| Compound | Symmetry | Theory | Transverse speed of sound in a polycrystal [km/s] | Elastic Debye temperature [K] |
|---|---|---|---|---|
| Y2SeS2 | #12 | PET-OMat-S (machine-learned potential) | 2.907 | 318.9 |
| In2GaAl3Sb6 | #157 | GGA-PBEsol | 2.268 | 240.2 |
| AlCu3 | #47 | GGA-PBEsol | 2.459 | 359.3 |
| ordered AlP0.75As0.25 | #115 | HSE | 4.274 | 512.5 |
| Ti2Nb2VFe | C2/m | PET-OMat-S (machine-learned potential) | 3.035 | 400.2 |
| HfTi2Ru3Fe3Ge3 | #44 | GGA-PBEsol | 3.341 | 470.5 |
| EuVNiAs2 | #119 | GGA-PBEsol | 2.226 | 283.8 |
| Ta2NbOs3Rh6 | #12 | PET-OMAD-S (machine-learned potential) | 3.185 | 433.9 |